Simulation summary

| Compound | Space group | System | Method | Remark | Result |
|---|---|---|---|---|---|
| wurtzite GaN | P63mc | Fe on Ga's site next to In on Ga's site | r²SCAN | - | transition level above valence band (+1/0) 0.07 eV; transition level above valence band (0/-1) 2.50 eV |
| alpha-quartz silicon(IV) oxide | - | Ge_Si | DD-RSH-CAM | - | transition level above valence band (0/-2) 9.30 eV; transition level below conduction band (0/-2) 1.64 eV |
| Ba₂B₄Se₁₃ | P2₁/c | P_Se, 4e site (0.04, 0.15, 0.84) | r²SCAN with HSE06 band edges | further charges may be stable | transition level above valence band (0/-1) 0.82 eV; transition level below conduction band (0/-1) 1.43 eV |
| InGaN₂ | I4̄2d | Mg_In | HSE | - | transition level above valence band (0/-1) 0.04 eV; transition level below conduction band (0/-1) 1.45 eV |